DFT results

nevskite (BiSe) by r2SCAN+rVV10 -> net magnetic moment 0.00 μB/atom